Simulation summary

According to LDA, the monoclinic gallium oxide (001) surface (thickness t = 11.2 Å) has an ionisation energy of 7.08 eV. According to HSE06@PBE, the zinc-blende aluminum nitride (110) surface (thickness t = 6.2 Å) has an ionisation energy of 6.64 eV. In experiments on AlN (P63mc), the ionisation energy is 9.5 eV (air-exposed epitaxial film, unchanged after sputter and anneal, synchrotron ARUPS).